DFT results

Compound; Case; Method; Remark; Energy change on moving the solute from a substitutional site in bulk TiN to the segregation site [eV]
Cu substituting for Ti at the Σ5 (210)[001] symmetric tilt grain boundary in rock-salt TiN; solute swapped for a Ti atom 0.5 Å from the plane of the boundary, one per 0.80 nm² of boundary area; DFT (r2SCAN); not checked against measurements; -0.51